Relaxed structures from a DFT study of Cu on Ga's site at the P core of the Lomer edge dislocation in GaP (F-43m)

They can include metastable forms and reference structures, such as a clean host or a free molecule. Learned potentials proposed many of the starting structures, and made any amorphous part.

The defect in the dipole's cell (CuGa279P280), relaxed in r2SCAN:
560
Lattice="19.1433 -19.3605 -1.9294 19.1434 19.3605 1.9258 0 0 15.4207" pbc="T T T"
Ga 19.16 -17.299 -0.002
P 17.354 -15.866 -0.003
P 21.178 -15.919 -0.003
Ga 19.657 -11.771 -0.003
Ga 23.494 -11.806 -0.003
Ga 15.908 -11.67 -0.002
Ga 12.141 -11.508 -0.002
P 25.493 -10.46 -0.003
P 21.594 -10.389 -0.003
P 10.2 -10.258 -0.001
P 14.074 -10.261 -0.002
P 17.82 -10.334 -0.003
Ga 8.288 -6.412 -0.001
Ga 12.12 -6.415 -0.002
Ga 15.878 -6.305 -0.003
Ga 19.604 -6.217 -0.002
Ga 23.46 -6.206 -0.003
Ga 27.381 -6.127 -0.004
Ga 31.317 -6.126 -0.002
P 10.208 -5.161 -0.001
P 6.456 -5.021 0
P 13.957 -5.022 -0.002
P 17.665 -4.837 -0.002
P 21.479 -4.823 -0.001
P 25.362 -4.771 -0.003
P 33.342 -4.771 -0.002
P 29.349 -4.657 -0.001
Ga 8.992 -1.187 -0.001
Ga 11.416 -1.188 0
Ga 5.318 -0.788 0
Ga 15.101 -0.786 -0.001
Ga 1.463 -0.712 0
Ga 18.975 -0.701 0.002
Ga 35.863 -0.668 -0.003
Ga 22.896 -0.63 0.007
Ga 26.728 -0.57 -0.023
Ga 31.907 -0.573 -0.001
P 18.782 -18.646 1.925
Ga 21.394 -14.552 1.924
Ga 17.579 -14.507 1.924
P 23.405 -13.203 1.924
P 19.54 -13.138 1.924
P 15.83 -12.994 1.924
Ga 10.202 -8.967 1.925
Ga 14.07 -8.967 1.925
Ga 17.829 -8.994 1.924
Ga 21.604 -8.997 1.924
Ga 25.488 -9.026 1.925
P 8.272 -7.702 1.927
P 12.141 -7.706 1.925
P 15.949 -7.622 1.924
P 19.695 -7.588 1.924
P 23.535 -7.613 1.924
P 27.42 -7.567 1.925
Ga 10.2 -3.884 1.926
Ga 6.57 -3.713 1.928
Ga 13.839 -3.712 1.925
Ga 17.478 -3.477 1.925
Ga 21.31 -3.439 1.924
Ga 25.238 -3.364 1.924
Ga 33.468 -3.37 1.925
Ga 29.321 -3.214 1.925
P 8.449 -2.428 1.926
P 11.96 -2.43 1.927
P 4.913 -2.126 1.927
P 15.503 -2.127 1.926
P 19.299 -2.06 1.925
P 23.166 -2.024 1.924
P 35.551 -2.032 1.924
P 27.15 -1.91 1.924
P 31.54 -1.928 1.925
Ga 7.858 1.833 1.927
Ga 12.564 1.83 1.928
Ga 3.88 2.015 1.927
Ga 16.559 2.014 1.927
Ga 20.477 2.082 1.925
Cu 24.13 2.075 1.925
Ga 34.51 2.121 1.924
Ga 27.636 2.55 1.925
Ga 30.97 2.579 1.925
P 10.211 2.981 1.927
P 5.988 3.329 1.927
P 14.442 3.323 1.929
P 18.414 3.44 1.928
P 22.307 3.502 1.927
P 25.66 3.698 1.927
P 32.921 3.772 1.924
P 29.298 4.109 1.924
Ga 8.27 7.414 1.927
Ga 12.148 7.413 1.927
Ga 16.065 7.552 1.928
Ga 19.898 7.587 1.927
Ga 23.646 7.682 1.926
Ga 27.401 7.844 1.925
P 10.209 8.877 1.927
P 14.066 8.9 1.927
P 17.962 8.972 1.928
P 21.737 9.024 1.927
P 25.477 9.102 1.926
Ga 19.959 13.138 1.927
Ga 23.68 13.052 1.927
Ga 16.102 13.152 1.927
P 18.085 14.534 1.926
P 21.895 14.521 1.926
P 10.199 -10.261 3.849
Ga 18.975 -0.701 3.848
Ga 22.896 -0.628 3.839
P 20.803 0.719 3.85
P 24.708 0.833 3.8
Ga 21.969 4.839 3.82
Ga 25.633 5.053 3.826
Ga 29.335 5.36 3.847
P 27.395 6.555 3.846
P 31.272 6.568 3.848
Ga 19.166 -17.3 3.853
P 17.362 -15.866 3.852
P 21.182 -15.919 3.852
Ga 19.657 -11.771 3.852
Ga 23.494 -11.806 3.852
Ga 15.908 -11.67 3.852
Ga 12.141 -11.51 3.85
P 25.493 -10.46 3.852
P 21.594 -10.389 3.851
P 14.074 -10.262 3.851
P 17.82 -10.334 3.852
Ga 8.288 -6.413 3.854
Ga 12.12 -6.416 3.852
Ga 15.878 -6.306 3.851
Ga 19.604 -6.217 3.851
Ga 23.46 -6.206 3.852
Ga 27.381 -6.127 3.853
Ga 31.317 -6.126 3.852
P 10.208 -5.161 3.854
P 6.456 -5.021 3.855
P 13.957 -5.022 3.852
P 17.665 -4.837 3.851
P 21.479 -4.823 3.85
P 25.362 -4.771 3.852
P 33.342 -4.771 3.852
P 29.349 -4.657 3.851
Ga 8.992 -1.187 3.854
Ga 11.416 -1.189 3.854
Ga 5.318 -0.788 3.855
Ga 15.101 -0.786 3.852
Ga 1.463 -0.712 3.855
Ga 35.863 -0.668 3.851
Ga 26.729 -0.569 3.872
Ga 31.907 -0.573 3.85
P 7.423 0.515 3.854
P 12.997 0.509 3.857
P 3.515 0.668 3.855
P 16.911 0.666 3.855
P 34.039 0.787 3.852
P 28.219 1.28 3.852
P 30.459 1.295 3.852
Ga 10.21 4.45 3.854
Ga 6.151 4.714 3.854
Ga 14.268 4.71 3.855
Ga 18.171 4.806 3.851
Ga 33.035 5.092 3.85
P 8.249 5.966 3.854
P 12.17 5.964 3.854
P 16.156 6.153 3.855
P 20.018 6.227 3.858
P 23.718 6.367 3.857
Ga 10.208 10.325 3.854
Ga 14.072 10.333 3.855
Ga 17.955 10.36 3.856
Ga 21.729 10.362 3.854
Ga 25.484 10.393 3.853
P 16.025 11.747 3.855
P 23.607 11.738 3.854
P 12.14 11.794 3.854
P 19.865 11.77 3.855
Ga 18.266 15.909 3.854
Ga 22.086 15.878 3.854
P 20.268 17.297 3.853
Ga 24.201 2.073 5.749
P 18.784 -18.646 5.781
Ga 21.396 -14.552 5.78
Ga 17.582 -14.507 5.78
P 23.406 -13.203 5.779
P 19.542 -13.138 5.78
P 15.835 -12.993 5.78
Ga 10.203 -8.969 5.778
Ga 14.071 -8.968 5.778
Ga 17.829 -8.994 5.779
Ga 21.604 -8.998 5.779
Ga 25.488 -9.027 5.78
P 8.273 -7.702 5.782
P 12.141 -7.707 5.779
P 15.949 -7.623 5.779
P 19.695 -7.588 5.778
P 23.534 -7.614 5.779
P 27.42 -7.569 5.779
Ga 10.2 -3.884 5.781
Ga 6.57 -3.713 5.783
Ga 13.838 -3.713 5.78
Ga 17.477 -3.478 5.778
Ga 21.305 -3.441 5.774
Ga 25.236 -3.372 5.782
Ga 33.471 -3.371 5.779
Ga 29.34 -3.228 5.782
P 8.45 -2.429 5.781
P 11.96 -2.43 5.783
P 4.913 -2.126 5.783
P 15.502 -2.127 5.781
P 19.297 -2.059 5.777
P 23.164 -2.023 5.77
P 35.553 -2.031 5.779
P 27.166 -1.935 5.783
P 31.544 -1.928 5.779
Ga 7.859 1.833 5.782
Ga 12.558 1.83 5.783
Ga 3.883 2.014 5.782
Ga 16.541 2.013 5.782
Ga 20.414 2.062 5.776
Ga 34.523 2.119 5.778
Ga 27.695 2.572 5.77
Ga 30.996 2.574 5.776
P 10.208 2.981 5.782
P 5.989 3.33 5.782
P 14.431 3.324 5.783
P 18.387 3.438 5.78
P 22.22 3.489 5.766
P 25.752 3.767 5.779
P 32.94 3.772 5.779
P 29.347 4.12 5.779
Ga 8.27 7.413 5.782
Ga 12.148 7.412 5.782
Ga 16.066 7.551 5.782
Ga 19.9 7.587 5.783
Ga 23.646 7.688 5.779
Ga 27.4 7.841 5.773
P 10.209 8.877 5.782
P 14.067 8.9 5.782
P 17.964 8.971 5.785
P 21.737 9.026 5.784
P 25.479 9.103 5.781
Ga 19.959 13.138 5.782
Ga 23.68 13.052 5.782
Ga 16.103 13.152 5.782
P 18.085 14.534 5.782
P 21.896 14.521 5.782
Ga 19.167 -17.3 7.708
P 17.364 -15.866 7.708
P 21.182 -15.919 7.708
Ga 19.658 -11.77 7.707
Ga 23.495 -11.806 7.707
Ga 15.91 -11.669 7.708
Ga 12.146 -11.507 7.709
P 25.494 -10.461 7.707
P 21.595 -10.389 7.707
P 10.206 -10.254 7.709
P 14.078 -10.258 7.708
P 17.822 -10.333 7.707
Ga 8.289 -6.414 7.71
Ga 12.119 -6.419 7.708
Ga 15.878 -6.307 7.706
Ga 19.603 -6.218 7.705
Ga 23.457 -6.21 7.707
Ga 27.383 -6.132 7.708
Ga 31.321 -6.131 7.708
P 10.209 -5.162 7.71
P 6.457 -5.022 7.711
P 13.956 -5.024 7.708
P 17.664 -4.837 7.706
P 21.478 -4.823 7.703
P 25.361 -4.776 7.707
P 33.344 -4.772 7.707
P 29.354 -4.665 7.708
Ga 8.992 -1.188 7.709
Ga 11.415 -1.189 7.71
Ga 5.319 -0.788 7.71
Ga 15.098 -0.788 7.709
Ga 1.464 -0.713 7.71
Ga 18.963 -0.711 7.707
Ga 22.854 -0.672 7.704
Ga 35.866 -0.669 7.706
Ga 26.787 -0.583 7.708
Ga 31.913 -0.576 7.706
P 7.423 0.515 7.709
P 12.995 0.509 7.711
P 3.516 0.668 7.71
P 16.906 0.665 7.71
P 20.787 0.714 7.707
P 24.674 0.784 7.714
P 34.042 0.787 7.706
P 28.229 1.295 7.705
P 30.469 1.297 7.707
Ga 10.21 4.45 7.71
Ga 6.152 4.714 7.709
Ga 14.266 4.71 7.71
Ga 18.169 4.803 7.708
Ga 21.985 4.837 7.696
Ga 25.658 5.085 7.703
Ga 33.041 5.093 7.706
Ga 29.348 5.365 7.706
P 8.249 5.966 7.709
P 12.17 5.965 7.71
P 16.156 6.153 7.71
P 20.024 6.215 7.708
P 23.724 6.366 7.708
P 27.415 6.572 7.707
P 31.281 6.573 7.706
Ga 10.209 10.323 7.709
Ga 14.073 10.333 7.709
Ga 17.956 10.36 7.711
Ga 21.73 10.363 7.71
Ga 25.485 10.393 7.709
P 16.026 11.746 7.71
P 23.609 11.738 7.71
P 12.141 11.793 7.708
P 19.865 11.77 7.71
Ga 18.267 15.909 7.709
Ga 22.086 15.879 7.709
P 20.269 17.298 7.708
P 18.784 -18.646 9.636
Ga 21.396 -14.552 9.635
Ga 17.582 -14.507 9.635
P 23.406 -13.203 9.635
P 19.542 -13.138 9.635
P 15.835 -12.993 9.636
Ga 10.202 -8.969 9.64
Ga 14.071 -8.968 9.637
Ga 17.829 -8.993 9.635
Ga 21.603 -8.999 9.635
Ga 25.488 -9.029 9.635
P 8.273 -7.702 9.638
P 12.141 -7.707 9.639
P 15.949 -7.621 9.636
P 19.695 -7.586 9.635
P 23.533 -7.616 9.635
P 27.42 -7.571 9.635
Ga 10.2 -3.884 9.637
Ga 6.57 -3.713 9.639
Ga 13.838 -3.713 9.635
Ga 17.474 -3.48 9.635
Ga 21.298 -3.452 9.635
Ga 25.233 -3.377 9.635
Ga 33.473 -3.373 9.635
Ga 29.347 -3.232 9.635
P 8.45 -2.429 9.636
P 11.96 -2.431 9.638
P 4.913 -2.126 9.638
P 15.501 -2.128 9.637
P 19.294 -2.063 9.636
P 23.155 -2.036 9.634
P 35.553 -2.032 9.634
P 27.162 -1.934 9.635
P 31.546 -1.929 9.635
Ga 7.859 1.833 9.637
Ga 12.557 1.83 9.638
Ga 3.883 2.014 9.637
Ga 16.538 2.011 9.637
Ga 20.404 2.055 9.636
Ga 24.185 2.108 9.636
Ga 34.525 2.12 9.634
Ga 27.699 2.571 9.635
Ga 30.999 2.575 9.635
P 10.208 2.981 9.637
P 5.989 3.329 9.637
P 14.429 3.324 9.639
P 18.384 3.437 9.638
P 22.205 3.492 9.637
P 25.759 3.772 9.636
P 32.942 3.773 9.634
P 29.349 4.121 9.635
Ga 8.271 7.413 9.637
Ga 12.149 7.412 9.637
Ga 16.067 7.55 9.638
Ga 19.905 7.579 9.638
Ga 23.647 7.685 9.636
Ga 27.409 7.851 9.635
P 10.21 8.877 9.637
P 14.068 8.899 9.637
P 17.968 8.966 9.638
P 21.738 9.024 9.637
P 25.48 9.101 9.636
Ga 19.96 13.139 9.637
Ga 23.681 13.052 9.637
Ga 16.104 13.152 9.637
P 18.085 14.534 9.636
P 21.896 14.522 9.637
Ga 19.166 -17.3 11.564
P 17.362 -15.866 11.563
P 21.182 -15.919 11.563
Ga 19.656 -11.771 11.563
Ga 23.494 -11.807 11.563
Ga 15.908 -11.669 11.564
Ga 12.141 -11.51 11.567
P 25.493 -10.461 11.563
P 21.594 -10.389 11.563
P 10.199 -10.261 11.569
P 14.074 -10.261 11.565
P 17.82 -10.334 11.563
Ga 8.288 -6.413 11.566
Ga 12.12 -6.415 11.565
Ga 15.878 -6.305 11.564
Ga 19.603 -6.218 11.564
Ga 23.457 -6.21 11.562
Ga 27.383 -6.132 11.562
Ga 31.321 -6.131 11.562
P 10.208 -5.161 11.566
P 6.456 -5.021 11.566
P 13.957 -5.022 11.565
P 17.665 -4.836 11.565
P 21.478 -4.824 11.566
P 25.361 -4.777 11.562
P 33.344 -4.772 11.563
P 29.354 -4.665 11.562
Ga 8.992 -1.188 11.564
Ga 11.416 -1.189 11.565
Ga 5.319 -0.788 11.565
Ga 15.098 -0.788 11.564
Ga 1.464 -0.713 11.565
Ga 18.963 -0.711 11.565
Ga 22.853 -0.673 11.565
Ga 35.866 -0.669 11.562
Ga 26.787 -0.583 11.562
Ga 31.913 -0.576 11.563
P 7.423 0.515 11.564
P 12.994 0.51 11.566
P 3.516 0.668 11.565
P 16.906 0.665 11.566
P 20.787 0.714 11.566
P 24.674 0.784 11.558
P 34.042 0.787 11.562
P 28.229 1.294 11.565
P 30.469 1.297 11.563
Ga 10.21 4.45 11.565
Ga 6.152 4.714 11.564
Ga 14.266 4.71 11.566
Ga 18.169 4.803 11.568
Ga 21.984 4.837 11.578
Ga 25.657 5.084 11.569
Ga 33.041 5.093 11.563
Ga 29.348 5.365 11.564
P 8.249 5.966 11.565
P 12.17 5.965 11.565
P 16.156 6.153 11.566
P 20.024 6.216 11.568
P 23.724 6.366 11.565
P 27.415 6.571 11.564
P 31.281 6.573 11.562
Ga 10.21 10.322 11.565
Ga 14.074 10.331 11.565
Ga 17.957 10.359 11.564
Ga 21.73 10.363 11.564
Ga 25.485 10.393 11.563
P 16.026 11.746 11.564
P 23.608 11.738 11.564
P 12.143 11.79 11.564
P 19.865 11.77 11.564
Ga 18.267 15.909 11.564
Ga 22.087 15.878 11.564
P 20.269 17.298 11.564
P 18.782 -18.646 13.491
Ga 21.394 -14.552 13.491
Ga 17.579 -14.507 13.491
P 23.405 -13.203 13.49
P 19.539 -13.138 13.49
P 15.83 -12.994 13.491
Ga 10.202 -8.966 13.493
Ga 14.07 -8.967 13.491
Ga 17.828 -8.994 13.491
Ga 21.603 -8.998 13.49
Ga 25.488 -9.027 13.49
P 8.271 -7.702 13.493
P 12.141 -7.706 13.492
P 15.949 -7.622 13.491
P 19.694 -7.588 13.491
P 23.534 -7.614 13.491
P 27.42 -7.569 13.491
Ga 10.201 -3.883 13.492
Ga 6.57 -3.712 13.494
Ga 13.839 -3.711 13.491
Ga 17.477 -3.477 13.493
Ga 21.305 -3.442 13.494
Ga 25.236 -3.372 13.487
Ga 33.471 -3.371 13.491
Ga 29.34 -3.228 13.487
P 8.45 -2.428 13.492
P 11.96 -2.429 13.493
P 4.913 -2.126 13.493
P 15.503 -2.126 13.493
P 19.298 -2.059 13.495
P 23.163 -2.025 13.498
P 35.553 -2.032 13.49
P 27.166 -1.935 13.487
P 31.544 -1.928 13.491
Ga 7.859 1.833 13.492
Ga 12.558 1.83 13.493
Ga 3.883 2.014 13.493
Ga 16.541 2.013 13.493
Ga 20.414 2.062 13.496
Ga 24.2 2.072 13.523
Ga 34.523 2.119 13.49
Ga 27.695 2.571 13.5
Ga 30.996 2.573 13.494
P 10.208 2.981 13.493
P 5.989 3.329 13.492
P 14.43 3.324 13.495
P 18.387 3.438 13.496
P 22.22 3.488 13.508
P 25.751 3.766 13.493
P 32.94 3.772 13.49
P 29.347 4.12 13.491
Ga 8.27 7.413 13.493
Ga 12.148 7.412 13.493
Ga 16.066 7.551 13.494
Ga 19.899 7.587 13.493
Ga 23.646 7.687 13.493
Ga 27.399 7.841 13.498
P 10.21 8.876 13.493
P 14.067 8.899 13.493
P 17.963 8.971 13.491
P 21.736 9.026 13.491
P 25.478 9.103 13.492
Ga 19.96 13.138 13.492
Ga 23.68 13.052 13.492
Ga 16.104 13.151 13.492
P 18.086 14.534 13.492
P 21.896 14.521 13.492
P 7.422 0.515 15.42
P 12.997 0.509 15.421
P 3.515 0.668 15.42
P 16.912 0.666 15.421
P 20.804 0.719 15.422
P 34.038 0.787 15.417
P 28.219 1.28 15.417
P 30.458 1.295 15.418
Ga 10.21 4.45 15.421
Ga 6.151 4.714 15.42
Ga 14.267 4.71 15.422
Ga 18.17 4.806 15.425
Ga 25.631 5.051 15.447
Ga 33.035 5.092 15.418
Ga 29.334 5.359 15.422
P 8.248 5.966 15.42
P 12.17 5.964 15.421
P 16.155 6.154 15.422
P 20.016 6.228 15.418
P 23.717 6.366 15.416
P 27.394 6.554 15.426
P 31.271 6.567 15.42
Ga 10.209 10.323 15.42
Ga 14.072 10.333 15.42
Ga 17.955 10.36 15.42
Ga 21.729 10.362 15.421
Ga 25.483 10.393 15.42
P 16.025 11.747 15.42
P 23.607 11.738 15.42
P 12.141 11.794 15.421
P 19.864 11.77 15.42
Ga 18.266 15.909 15.42
Ga 22.086 15.878 15.419
P 20.269 17.297 15.419
P 24.706 0.831 15.472
Ga 21.967 4.839 15.453
